First-principles data

Ta3Ti3Si4(1 1 3) surface (Amm2), Ta-terminated, with Ti beneath / r²SCAN / electron work function: 4.06 eV
Ga2Rh4FeY(0 0 1) surface (P4/mmm), terminated by 2 Rh, with FeGa beneath / r²SCAN / electron work function: 4.28 eV
Th6Mn23-type Zr6Fe23 (Fm-3m), (110) surface, ending in Zr2Fe11 over 2 Fe / r²SCAN / electron work function: 4.22 eV
Mn2Al3 (P4132), (111) surface, ending in 3 Al over 3 Al and 3 Mn / r²SCAN / electron work function: 4.47 eV
PtPd2Fe3(0 0 1) surface (Cmmm), Pd2Pt-terminated, with 3 Fe beneath / r²SCAN / electron work function: 4.75 eV
GaZnRh4Fe2(0 0 1) surface (P4/mmm), terminated by a half-occupied layer of FeZn, with 2 Rh beneath / r²SCAN / electron work function: 4.24 eV
Sn3Gd8O8(2 0 -5) surface (C2/m), terminated by 2 O, with O beneath / r²SCAN / electron work function: 3.27 eV
PdMg4Y5(0 0 1) surface (P4/mmm), Y-terminated, with Mg, Y, Mg, Y and Pd beneath / r²SCAN / electron work function: 2.98 eV
Cd2Sr5Sb5F(0 1 0) surface (Cmcm), terminated by a half-occupied layer of Sb, with Sr beneath / r2SCAN+rVV10 / electron work function: 3.84 eV
Tb4Fe3B6 (C2/m), (100) surface, ending in Tb over FeB2 / r²SCAN / electron work function: 2.53 eV
Sn6Mn6Sc(10-10) surface (P6/mmm), ScMn2Sn2-terminated, with 2 Sn beneath / r²SCAN / electron work function: 4.03 eV
In3ZnRh3(10-11) surface (R-3m), Rh2ZnIn-terminated, with RhIn2 beneath / r²SCAN / electron work function: 4.61 eV
orthorhombic platinum monogermanide(1 0 1) surface, Ge-terminated, with Ge and 2 Pt beneath / r²SCAN / electron work function: 5.02 eV
rock-salt neodymium bismuthide(1 1 0) surface, NdBi-terminated, with NdBi beneath / r2SCAN+rVV10 / electron work function: 3.83 eV
Ti3N(0001) surface (P6_322), terminated by a half-occupied layer of N, with 3 Ti beneath / r²SCAN / electron work function: 4.62 eV
DyCu4Au (F-43m), (111) surface, ending in 3 Cu over Au / r²SCAN / electron work function: 4.25 eV
hexagonal ReB2 (P63/mmc), (10-11) surface, ending in B over B / r²SCAN / electron work function: 5.13 eV
CuCr2S4 (copper thiochromite) (Fd-3m), (1 0 0) facet, Cr2S4-terminated, with Cu beneath / r²SCAN / electron work function: 5.79 eV
Hg (mercury) (P6/mmm), (21-31) facet, Hg-terminated, with Hg and Hg beneath / r²SCAN / electron work function: 4.28 eV [expt.: Hg (solid, R-3m): work function 4.49 eV (83 to 234 K, photoelectric threshold)]
Ru2B3(0001) surface (P6_3/mmc), B-terminated, with Ru, B and B beneath / r²SCAN / electron work function: 4.02 eV
Zn2Ca3Ba(1 0 1) surface (P4mm), Zn-terminated, with Ca beneath / r²SCAN / electron work function: 3.05 eV
GaHg2CuTe4(1 1 0) surface (I-4), Te-terminated, with HgGa beneath / r2SCAN+rVV10 / electron work function: 3.87 eV
Mo2As3(2 0 -1) surface (C2/m), terminated by a half-occupied layer of As, with As and Mo beneath / r²SCAN / electron work function: 5.15 eV
theta-copper dialuminide(1 0 0) surface (I4/mcm), terminated by a half-occupied layer of Cu, with Al beneath / r²SCAN / electron work function: 4.33 eV